Calculated properties

Calculations on NaMn₂GaO₄ (I4̄2m, tetragonal) with r²SCAN+U yield a largest atomic moment of 4.04 μB, a magnetisation of 0.00 T and a lead of parallel spins over the best other order of -69 meV per magnetic atom.

Calculations on Be₄Co₃S₇ (R3m, rhombohedral) with r²SCAN yield a largest atomic moment of 2.12 μB, a magnetisation of 0.00 T and a lead of parallel spins over the best other order of -167 meV per magnetic atom.

With r²SCAN, we obtain for MnRh (Pm3̄m, cubic) (remark: the magnetic order is undecided) a largest atomic moment of 3.89 μB, a magnetisation of 0.00 T, a size of the spin polarisation at Fermi level of 0.0 % and a lead of parallel spins over the best other order of -0.6 meV per magnetic atom. In experiments on MnRh (tetragonal CuAu (L1_0) type, P4/mmm), the ordered moment is 2.3 μB (for Mn, 77 K, neutron diffraction).

With r²SCAN, we obtain for Mn₂RuTlTe (P4/nmm, tetragonal) a largest atomic moment of 3.69 μB, a magnetisation of 0.00 T, a size of the spin polarisation at Fermi level of 0.0 % and a lead of parallel spins over the best other order of -235 meV per magnetic atom.

With r²SCAN, we obtain for Ti₃V₂Fe₄Sn₃ (P3̄m1, trigonal) (remark: the magnetic order is undecided) a largest atomic moment of 2.64 μB, a magnetisation of 0.00 T and a size of the spin polarisation at Fermi level of 0.0 %.

With r²SCAN, we obtain for Mn4Os2TlTe2 (I4/mmm) a largest atomic moment of 3.55 μB, a magnetisation of 0.00 T, a size of the spin polarisation at Fermi level of 0.0 % and a lead of parallel spins over the best other order of -225.2 meV per magnetic atom.

With r²SCAN+U, we obtain for Ba₂FeF₆ (I4/mmm, tetragonal) a largest atomic moment of 3.38 μB, a magnetisation of 0.00 T and a lead of parallel spins over the best other order of -31 meV per magnetic atom. Measurements on Ba2FeF6 (I4/mmm) find an ordered moment of 3.46 μB (for Fe, 4.2 K).

Calculations on Mn₂AsP (Pmma, orthorhombic) with r²SCAN yield a largest atomic moment of 3.58 μB, a magnetisation of 1.27 T, a size of the spin polarisation at Fermi level of 12 % and a lead of parallel spins over the best other order of 13.9 meV per magnetic atom.